Calculated properties

Formula	Symmetry	Case	Method	Incompressibility [GPa]	observed
CsAgSiTe3	#17	-	r2SCAN	26	-
Ag2ZnI4	I-4	-	r2SCAN	17	-
V2O5	#11	no spin	r2SCAN+U+rVV10	58	V2O5 (Pmmn): bulk modulus = 50 GPa
ScTi2B4C	#166	-	r2SCAN	232	-